Simulation summary

| Crystal | Space group | Method | Calculated band gap [eV] |
|---|---|---|---|
| Sr₃Cd₃Si₄O₁₄ | Cm, monoclinic | HSE | 4.4 |
| Bi2Cr5O18 | C2 | HSE | 2.8 |
| Ag3BiS3 | R3c | HSE | 1.8 |
| cristobalite-type BAsO₄ | - | G0W0 with spin-orbit coupling | 8.3 |